| Crystal | Symmetry | Method | Computed band gap [eV] |
|---|---|---|---|
| Au1 Ti6 Zn1 | #200 | DFT-r2SCAN | 0.00 |
| Ag1 Cs2 Se4 Ta1 | #70 | DD-RSH-CAM with spin-orbit coupling | 4.00 |